Computed values

Crystal; Symmetry; Functional; Average volume per atom [Å³ per atom]
Sc3HfAl2Rh6; Immm; DFT (PBEsol); 15.3
Hf2ZnNi3Al2; P-4m2; r2SCAN+rVV10; 14.1